formula & case & method & remark & net Bader charge of the sulfur atom under attack [e] & q$_{Bader}$(leaving S) [e] & Bader charge of the molecule-derived F [e] & net Bader charge on the transferring H [e] \\
\hline
amorphous-phase GeS$_2$ & reaction S-S + HF → S-F + H-S of one molecule with one S-S bond, at one 2.05 Å bond picked as typical, with the attacked S bonded to 1 S and 1 Ge, and the leaving S to 2 S at an angle of 107° to the bond, with the molecule beside it, before it reacts & r2SCAN+rVV10 & a learned potential made the glass & -0.34 & 0.02 & -0.80 & 0.73 \\